low-density amorphous InGaZnO4 (4.75 g/cm³), O atom (bonded to 2 In and 1 Zn; 2.53 Å from the defect) at an O vacancy holding two H (charge 0; as two H on metals; the missing O was bonded to 2 In, 1 Ga and 1 Zn; nearest metals Zn at 2.0 Å, Ga at 2.4 Å, In at 2.5 Å, In at 2.5 Å and Ga at 3.3 Å) | HSE06 on r2SCAN geometries (remark: such values missed their lab check; a learned potential made the glass) | quadrupole coupling C_Q of ¹⁷O: 5.55 MHz